Computed values

interstitial O in amorphous In-Ga-Zn oxide (In:Ga:Zn = 3:1:2) was studied in HSE06 (relaxed in HSE06) (remark: a learned potential made the glass; not checked against measurements; it may sooner change its charge at most sites; a lower hop is often missed), where its standard deviation over sites of the lowest single-hop barrier (charge 0, the O-O bond passes to another pair of O) equals 0.23 eV.